DFT results

## Bi2Ta3S6 (P6_3/mcm)
DFT (r2SCAN) results
wavelength of the reflectance dip: 520 nm
R at the reflectance dip: 32 %

## ScZnIn (P6_3mc)
DFT (r2SCAN) results
wavelength of the reflectance dip: 440 nm
R at the reflectance dip: 43 %